{"compound": "monoclinic Hf0.5Zr0.5O2 (P21/c) (011) surface", "system": "with water at a chemical potential of -1.5 eV from a free molecule's energy at 0 K, lowest termination found", "method": "r2SCAN+rVV10", "remark": "not checked against measurements", "water coverage [H2O per nm²]": 2.7}
{"compound": "(110) surface of non-polar orthorhombic (Pbcn) HfO2", "system": "with water at a chemical potential of -1.5 eV from a free molecule's energy at 0 K, lowest termination found", "method": "r2SCAN+rVV10", "remark": "not checked against measurements", "water coverage [H2O per nm²]": 5.1}
{"compound": "ZrO2 (100) surface (polar orthorhombic phase, space group Pca2_1, No. 29)", "system": "polar axis c, with water at a chemical potential of -1.5 eV from a free molecule's energy at 0 K, lowest termination found", "method": "r2SCAN+rVV10", "remark": "not checked against measurements", "water coverage [H2O per nm²]": 3.9}